compound, space group, case, theory, remark, largest shift of a host atom [Å]
WO3, P-1, "v_{O}^{0} (site 1 of 12), supercell size: 32 atoms", DFT (PBE), -, 0.400
SrAl4O7, C2/c, "Sr_{i}^{0}, supercell size: 24 atoms", DFT (PBEsol), -, 1.544
C15b HfNi5, -, "C_{i}^{0}, supercell size: 24 atoms", DFT (PBEsol), -, 0.415
WMo3S3Se5, P3m1, "W_{i}^{0}, supercell size: 36 atoms", PBE+D3(BJ), "doubtful: the cells may differ in a second way, such as a distortion that only some of them made, so their differences needn't come from the stated change", 1.509
TiHfCN, R-3m, "C_{i}^{0}, supercell size: 32 atoms", DFT (PBEsol), -, 0.671
FeB-type TiSi, Pnma, "neutral B interstitial, 32-atom cell", DFT (PBE), -, 0.232
RhAl3, Pm-3m, "H_{i}^{0}, supercell size: 32 atoms", DFT (PBEsol), -, 0.046
stishovite (SiO2), P42/mnm, "Li_{i}^{0}, supercell size: 24 atoms", DFT (PBEsol), -, 0.177
Hf2ZrNbO8, Amm2, "v_{O}^{0} (site 2 of 6), supercell size: 24 atoms", DFT (PBEsol), -, 0.283
Al3AsSb2, P-4m2, "H_{i}^{0}, supercell size: 24 atoms", DFT (PBE), -, 0.684
chalcopyrite MgSnAs2, I-42d, "As_{i}^{0}, supercell size: 32 atoms", DFT (PBEsol), -, 1.382
tau-boride Zr2Co21B6, -, "B_{i}^{0}, supercell size: 29 atoms", DFT (PBE), -, 0.054